DFT results

Formula; Symmetry; System; Theory; Average surface energy [J m⁻²]; Mean direction-averaged surface stress (tensile positive) [N/m]
SrAu2InAl; P4/nmm; (001) surface, ending in Au over Sr and, on the other side, ending in 2 In over Au; r²SCAN; 0.94; 0.9